Calculated properties

We ran HSE on Fe4Ge(110) in I4/m, No. 87 (thickness t = 4.4 Å) and found that its magnetization M is 2.5 μB/atom.

We ran LDA on a neutral Ti-on-Sn antisite (site 2 of 3) in TiSn3NbS10 in P3m1 (45-atom cell) and found that its density of electronic states g(E) within roughly 0.4 eV on either side of the Fermi level is 0.260 states/eV per atom.

We ran BLYP on substitutional silicon on the gallium site (Si_Ga) in SnGa2Au2 in P63/mmc, No. 194 (1 out of 12) and found that its density of electronic states g(E) within roughly 0.4 eV on either side of the Fermi level is 0.338 states/eV per atom.

When MnCuCs2Cl6(100) in I4/mmm, No. 139 (thickness t = 10.8 Å) is calculated with PBEsol+DMFT, the largest long-lived d-shell local moment in the paramagnetic state is 4.813 μ_B and the maximum equal-time d-shell moment is 4.832 μ_B.